DFT results

[MACE-MPA-0 (machine-learned potential)] Gd2NiAl4Si2 (I4/mmm, no. 139) (remark: without LO-TO splitting): ω_max(Γ) = 352 cm⁻¹
[AM05] Ni2TlSe2 (I4/mmm, no. 139): electronic density of states near the Fermi level (within about 0.2 eV) = 0.977 states/eV per atom
[PBEsol+DMFT] ZrOsCoGa (F-43m, no. 216): largest long-lived d-shell local moment in the paramagnetic state = 0.140 Bohr magnetons, largest instantaneous d-electron local moment = 1.443 Bohr magnetons, mass enhancement factor = 1.380
[MACE-MPA-0 (machine-learned potential)] In2Al5P5Sb2 (R3m, no. 160): volume per atom = 24.7 Å3/atom
[DFT-PBEsol] HfZrTi2N4 (R3m, no. 160), at 9 gigapascals: electronic density of states near the Fermi level (within about 0.2 eV) = 0.324 states/eV per atom
[SCAN] In2ScAlO6 (C2/m, no. 12): m_e* = 0.32 m₀
[hybrid DFT (HSE06)] ScZr8 (P6/mmm, no. 191): electronic density of states near the Fermi level (within about 0.2 eV) = 0.436 states/eV per atom
[DFT (r2SCAN)] double perovskite LiLa2RuO6: lowest photon energy hν with α ≥ 10 μm⁻¹ = 2.340 eV, reflectance at 589 nm = 24.66 %, refractive index at a wavelength of 589 nm = 2.970, extinction coefficient at 589 nm = 0.097, refractive index at a wavelength of 193 nm = 2.292, extinction coefficient at 193 nm = 1.234